1. zincblende MgSe, (001) biaxial strain, ε$_{∥}$ = +3%, ε$_{⊥}$ = 0: RS-DDH calculated smallest direct gap 3.864 eV [expt.: unstrained MgSe (zinc blende, F-43m): band gap 4.05 eV (300 K)]
2. tetragonal CdMgTe$_{2}$ [P-4m2]: PBEsol0 calculated band gap 2.83 eV
3. SnTi2Se6 [C2/m]: r2SCAN+rVV10 formation energy -0.98 eV/atom
4. tetragonal HfMgSb [P4/nmm]: DFT (PBEsol) lowest optical phonon at the zone centre (negative if imaginary) 92.49 cm⁻¹, resistivity from phonons at 300 K (in the basal plane) 8.921 μΩ cm, resistivity from phonons at 300 K (along c) 106.3 μΩ cm, electron-phonon coupling constant λ 0.101, electrons' mean free path at 300 K 24.90 nm
5. orthorhombic Ga$_{2}$InAg$_{3}$Pd$_{3}$Pt$_{3}$ [Cmm2]: PET-MAD-S 1.6 (machine-learned potential) formation energy -0.40 eV/atom
6. VMoNbS6 [Cm], -1% biaxial strain in the (001) plane: rVV10 lowest optical phonon at the zone centre (negative if imaginary) 116.1 cm⁻¹
7. monoclinic ZnCdBeTe$_{2}$Se [C2]: PET-OMat-S+D3(BJ) (machine-learned potential) volume 25.9 Å³/atom
8. MgTi2Pt2 [Immm]: HSE06 hybrid DFT calculated band gap 0.00 eV